When a (110) slab of Mg<sub>2</sub>AuCd in Fm-3m, cubic (thickness t = 4.7 Å) is calculated with RPBE, the work function φ is 3.76 eV.
When the (11-20) surface of TaNbCN in P3m1 (4.5 Å film) is calculated with GGA-PBE, the work function φ is 4.08 eV.
We ran rev-vdW-DF2 on a (100) slab of monoclinic WP<sub>2</sub> (thickness t = 7.4 Å) and found that its work function φ is 4.94 eV.
We ran revPBE on a (110) slab of CuSn<sub>4</sub> in Ccce, orthorhombic (thickness t = 8.3 Å) and found that its work function φ is 3.86 eV.
When TiSi2 (Fddd) is measured, the work function is 3.95 eV. When a (001) slab of C49 TiSi<sub>2</sub> in Cmcm, orthorhombic (thickness t = 8.9 Å) is calculated with GGA-PBEsol, the work function φ is 4.56 eV.
When a (100) slab of orthorhombic TiNiSi in Pnma, orthorhombic (thickness t = 12.3 Å) is calculated with GGA-PBE, the work function φ is 4.69 eV.
We ran LDA on a two-dimensional structure of MnBi<sub>2</sub>S<sub>2</sub>Te<sub>2</sub> in R3m, rhombohedral (2-layer stack) (remark: doubtful) and found that its work function φ is 3.81 eV.
When a (110) slab of Ti<sub>4</sub>AgCu in P4/mmm, tetragonal (thickness t = 8.2 Å) is calculated with r²SCAN, the work function φ is 4.00 eV.
When a (110) slab of TaMo<sub>2</sub>SbN<sub>2</sub> in P4mm, tetragonal (thickness t = 8.7 Å) is calculated with GGA-PBE, the work function φ is 4.39 eV.
When a (010) film of HfTiSi2 (about 10 Å thick (on the ordered crystal's own axes)) is calculated with LDA, the work function φ is 4.18 eV.
When a two-dimensional structure of MoReS<sub>4</sub> in Cm, monoclinic (2-layer stack) is calculated with optB88-vdW, the work function φ is 4.71 eV.
We ran GGA-PBEsol on the (11-20) surface of Y4AgHg2In in R-3m (12.9 Å film) and found that its work function φ is 3.66 eV.
When a (100) slab of Na<sub>3</sub>In in I4/mmm, tetragonal (thickness t = 7.3 Å) is calculated with GGA-PBEsol, the work function φ is 2.82 eV.
When HfN (Fm-3m) is measured, the work function is 3.7 eV. We ran GGA-PBEsol on a (001) slab of rock salt HfN (thickness t = 6.7 Å) and found that its work function φ is 2.27 eV.
When a two-dimensional structure of PtNiSe<sub>2</sub> in R3m, rhombohedral (number of layers: 1) is calculated with LDA (remark: doubtful), the work function φ is 5.29 eV.
We ran GGA-PBEsol on a (100) slab of CoNiCu in Imm2, orthorhombic (thickness t = 6.1 Å) and found that its work function φ is 4.56 eV.